MACE-MPA-0 (machine-learned potential) run on HfZr₂TaO₈ (space group C222, #21) finished: bulk modulus = 151 GPa
SevenNet-l3i5 (machine-learned potential) run on ScTaInC (space group P3m1, #156), P3m1 order with 33% unlike pairs finished: modulus of rigidity (Hill average) = 60.01 GPa, VRH-averaged elastic modulus E = 155.4 GPa, max. Γ phonon freq. (computed cell) = 558.5 1/cm, energy relative to the ordered P6̄m2 structure = 0.753 meV atom⁻¹, Poisson's ratio (Voigt–Reuss–Hill average) = 0.294, aggregate compressional wave velocity VP = 4.864 km/s
PET-MAD-S 1.6 (machine-learned potential) run on Sc3In2N5 (space group R-3m), +1.5% biaxial strain in the (0001) plane finished: volume = 12.1 Å^3/atom
PBE run on LaYAl₂O₆ (space group I4̄2m, #121) finished: E_form = -3.26 eV atom⁻¹
PBEsol+D3(BJ) run on InS, nanosheet, +1.6% uniaxial strain in its plane, at right angles to a shortest lattice vector, other dimensions held finished: electron affinity = 4.71 eV
PBEsol run on Ge (space group P6₃/mmc, #194) finished: volumetric mass density = 6.522 g/cm3, average nearest-neighbor distance = 2.929 Å, cell parameter a = 2.929 Å, c-axis length = 9.953 Å, ⟨d⟩ from the Ge site to its 12 NNs = 2.969 Å; vs lab value: Ge (Fd-3m): density 5.36 g/cm³ (298 K)
PBE run on ordered BaZr₀.₅Ti₀.₅O₃ (space group Pmm2, #25) finished: electron band mass = 0.71 mₑ
PBE run on Ag₃Au₃Sn₂ (space group R3̄m, #166) finished: E_form = -0.04 eV atom⁻¹